DFT results

[DFT (PBEsol)] Mo self-diffusion along the Σ3 (112)[1-10] symmetric tilt grain boundary in bcc Mo (remark: the same calculation in r2SCAN missed its lab check; may depend on the cell's width): self-interstitial migration barrier along [1-10] (Mo) = 1.11 eV
[r2SCAN meta-GGA] Mo self-diffusion along the coincidence interface of Mo(110) with Ru(0001), near-coincidence match 15:16, rotated through 24.7°, Ru layer strained in plane by 3% and 0.9% (remark: this method missed its lab check; an idealized interface; metastable, as the host can rebuild around the defect; may depend on the cell's width): self-interstitial migration barrier along [-111] (Mo) = 1.31 eV, self-interstitial migration barrier along [1-12] (Mo) = 1.31 eV